DFT (LDA) run on IrAu2Zn5(100) slab in I4/mmm, no. 139, 10.0 Å slab finished: density of states within about 0.2 eV of the Fermi level = 0.254 states/eV per atom
TASK run on Ba2Sr7(10-11) slab in P-3m1, no. 164, 10.5 Å slab finished: density of states within about 0.2 eV of the Fermi level = 1.451 states/eV per atom